crystal	case	theory	remark	shortest Rh-F distance (center to ligand) [Å]	longest Rh-F distance (center to ligand) [Å]	Rh-N distance [Å]	F-Rh-F angle [degrees]	smallest F-Rh-N angle [degrees]	largest F-Rh-N angle [degrees]
gaseous RhF2(NH2)⁺	quartet, cation of: amidodifluororhodium	ωB97X-D3(BJ)	a ground state's spin is unsure	1.787	1.799	1.918	172	87	101